Relaxed structures from a DFT study of the aqueous cleavage of the Si-H bond of Si(SiH3)3-H (a cluster model of silicon) by OH⁻; 6 further explicit waters

They can include metastable forms and fragments. Learned potentials proposed many of the starting structures.

The reactants' complex (23 H, 7 O and 4 Si atoms, charge -1, singlet), relaxed in B3LYP-D4 in a continuum of water:
34
pbc="F F F"
Si 2.655 -2.115 -0.889
Si 1.527 -0.062 -1.026
Si 0.684 0.201 -3.198
Si 3.023 1.678 -0.546
H 0.425 -0.049 -0.037
O 0.053 2.197 1.928
O -0.465 -2.294 1.772
O -1.367 -2.298 -0.785
O -1.087 0.013 2.743
O -1.143 2.584 -0.561
O -2.604 0.205 -0.89
O -3.444 0.336 1.733
H 3.007 -2.428 0.522
H 1.823 -3.227 -1.418
H 3.913 -2.058 -1.681
H 1.801 0.07 -4.172
H -0.327 -0.843 -3.508
H 0.058 1.535 -3.387
H 4.153 1.646 -1.513
H 3.582 1.536 0.825
H 2.36 3.004 -0.648
H -0.209 2.896 2.544
H -0.679 -1.377 2.181
H 0.495 -2.391 1.848
H -1.014 -2.326 0.145
H -2.038 -2.996 -0.818
H -1.113 -0.033 3.71
H -0.385 1.346 2.288
H -1.598 1.729 -0.73
H -0.711 2.461 0.316
H -2.142 -0.665 -0.908
H -2.971 0.259 0.026
H -2.528 0.229 2.181
H -3.731 1.235 1.952

The products' complex (23 H, 7 O and 4 Si atoms, charge -1, singlet), relaxed in B3LYP-D4 in a continuum of water:
34
pbc="F F F"
Si -0.458 -1.486 2.777
Si -0.057 -1.636 0.454
Si -2.016 -2.56 -0.484
Si 1.651 -3.235 0.157
H -1.189 -0.157 -3.588
O 0.318 -0.194 -0.189
O -0.249 3.656 -1.708
O -1.571 1.595 -0.342
O 2.045 0.25 -2.107
O -1.134 2.6 2.165
O 2.326 2.787 -0.959
O 1.447 1.629 1.423
H -1.494 -0.457 3.082
H 0.766 -1.113 3.54
H -0.944 -2.785 3.325
H -1.842 -2.91 -1.922
H -3.161 -1.607 -0.4
H -2.417 -3.805 0.231
H 1.282 -4.53 0.796
H 1.912 -3.506 -1.286
H 2.937 -2.787 0.762
H -0.893 -0.039 -2.897
H 0.677 3.411 -1.481
H -0.785 2.951 -1.282
H -0.873 0.862 -0.32
H -2.391 1.178 -0.644
H 1.364 0.025 -1.399
H 1.547 0.251 -2.938
H -1.471 1.967 2.818
H -1.424 2.237 1.292
H 2.31 1.94 -1.463
H 2.069 2.502 -0.049
H 1.069 0.905 0.85
H 0.646 2.062 1.787

An intermediate (23 H, 7 O and 4 Si atoms, charge -1, singlet), relaxed in B3LYP-D4 in a continuum of water:
34
pbc="F F F"
Si 1.214 -0.501 -2.914
Si -0.535 0.402 -1.669
Si -1.86 0.24 -4.138
Si -2.204 -1.124 -1.096
H -0.941 1.823 -1.872
O 0.327 0.618 -0.137
O -0.879 1.849 2.033
O 1.239 -1.695 0.915
O 1.696 1.665 3.153
O 0.928 -1.02 3.507
O -1.778 -0.525 3.223
O 2.774 1.521 0.56
H 2.47 -0.782 -2.147
H 1.615 0.395 -4.035
H 0.787 -1.797 -3.512
H -3.169 1.007 -4.078
H -1.179 0.971 -5.281
H -2.314 -1.016 -4.86
H -2.006 -2.394 -1.851
H -3.576 -0.632 -1.41
H -2.237 -1.51 0.353
H -0.181 1.067 0.584
H -1.303 1.066 2.454
H -0.005 1.909 2.484
H 2.161 -1.771 0.627
H 0.914 -0.843 0.514
H 1.532 0.721 3.37
H 2.16 1.642 2.285
H 1.305 -1.672 4.116
H 1.12 -1.354 2.59
H -0.844 -0.798 3.391
H -2.067 -1.081 2.483
H 1.902 1.227 0.184
H 2.936 2.393 0.172

An intermediate (23 H, 7 O and 4 Si atoms, charge -1, singlet), relaxed in B3LYP-D4 in a continuum of water:
34
pbc="F F F"
Si 3.173 -1.529 -0.918
Si 1.216 -0.299 -1.332
Si -0.326 -1.685 -2.451
Si 1.749 1.544 -2.696
H -1.461 1.205 0.271
O 0.634 0.175 0.159
O 2.049 0.803 2.487
O -1.645 1.967 2.665
O -2.762 -0.962 0.591
O -2.44 1.942 -1.945
O -0.245 -0.077 3.943
O -0.413 -1.889 1.797
H 2.885 -2.706 -0.056
H 4.193 -0.689 -0.234
H 3.749 -2.013 -2.202
H -0.703 -2.851 -1.609
H 0.29 -2.192 -3.708
H -1.57 -0.952 -2.811
H 2.728 2.435 -2.015
H 2.359 1.061 -3.965
H 0.546 2.35 -3.034
H -0.298 0.661 0.196
H 1.633 0.628 1.615
H 1.35 0.527 3.117
H -1.588 1.681 1.708
H -2.596 2.009 2.85
H -3.511 -0.754 1.171
H -2.304 -0.087 0.451
H -2.302 1.187 -2.537
H -2.045 1.644 -1.08
H -0.344 -0.803 3.285
H -0.795 0.65 3.566
H -1.322 -1.721 1.463
H 0.117 -1.264 1.257
